When W6RuCo in Pm-3, no. 200 is calculated with PBEsol, the density of states within about 0.2 eV of the Fermi level is 1.140 states/eV per atom, the shear modulus (Hill average) is 137.9 GPa, the Young's modulus (Hill average) is 361.1 GPa, the elastic constant C11 is 613.2 GPa, the elastic constant C12 is 167.4 GPa and the elastic constant C44 is 98.91 GPa.
When ZrNiCuSi2 in I-4m2 (+1.2% uniaxial strain along [100]) is calculated with HSE06, the density of states within about 0.2 eV of the Fermi level is 0.196 states/eV per atom, the energy relative to the unstrained cell is 1.189 meV/atom and the uniaxial stress, positive in tension is 2.437 GPa.
We ran r2SCAN+SOC on Zn4Si in Im-3m and found that its density of states within about 0.2 eV of the Fermi level is 0.293 states/eV per atom.
When Li5AgCu4 in Cmmm, no. 65 is calculated with r2SCAN, the density of states within about 0.2 eV of the Fermi level is 0.299 states/eV per atom.
We ran PBEsol on HfPt2B2 in I4/mmm, no. 139 and found that its density of states within about 0.2 eV of the Fermi level is 0.320 states/eV per atom.
We ran LDA (VWN) on TaHfSi2P2 in P4mm, no. 99 (in the unit cell of TaNbSi2P2) and found that its density of states within about 0.2 eV of the Fermi level is 0.202 states/eV per atom.
When LuZrN2 in R-3m, no. 166 is calculated with MS0, the density of states within about 0.2 eV of the Fermi level is 0.230 states/eV per atom and the mean Fermi velocity is 8.463 10⁵ m/s.
We ran revTPSS on CaCdSi in P6_3/mmc, no. 194 and found that its density of states within about 0.2 eV of the Fermi level is 0.167 states/eV per atom.
We ran LDA on H4SnAs2F2 in C2/m and found that its density of states within about 0.2 eV of the Fermi level is 0.025 states/eV per atom.
When YCr2Ga2C in P4/mmm, no. 123 is calculated with optB88-vdW+SOC, the density of states within about 0.2 eV of the Fermi level is 0.660 states/eV per atom, the largest spin moment on one atom is 1.371 μB and the largest orbital moment on one atom, in size is 0.016 μB.
When TiIrAs in P-62m, no. 189 is calculated with WC, the density of states within about 0.2 eV of the Fermi level is 0.820 states/eV per atom.
We ran rSCAN on PtAg3 in Pm-3m, no. 221 (+1% strain applied along the [001] axis) and found that its density of states within about 0.2 eV of the Fermi level is 0.293 states/eV per atom, its mean Fermi velocity is 9.786 10⁵ m/s, its energy relative to the unstrained cell is 0.331 meV/atom and its uniaxial stress, positive in tension is 0.756 GPa.
When Y2N in I4_1/amd, no. 141 is calculated with r2SCAN, the density of states within about 0.2 eV of the Fermi level is 0.938 states/eV per atom.
We ran WC on Mg2ScAu in P4mm and found that its density of states within about 0.2 eV of the Fermi level is 0.479 states/eV per atom.
We ran PBEsol on MoNiGa in I4mm (on the lattice of TaNiGa) and found that its density of states within about 0.2 eV of the Fermi level is 0.668 states/eV per atom, its mean Fermi velocity is 3.536 10⁵ m/s, its Drude plasma energy (mean over directions) is 4.607 eV, its Drude plasma energy (in the basal plane) is 4.997 eV, its Drude plasma energy (along c) is 3.704 eV and its resistivity times mean free path, ρλ (mean over directions) is 10.22 10⁻¹⁶ Ω m².
We ran PBEsol on AuInSn2 in P4mm, no. 99 and found that its density of states within about 0.2 eV of the Fermi level is 0.440 states/eV per atom, its mean Fermi velocity is 8.957 10⁵ m/s, its shear modulus (Hill average) is 4.69 GPa, its Young's modulus (Hill average) is 13.74 GPa, its elastic constant C11 is 77.99 GPa and its elastic constant C12 is 60.04 GPa.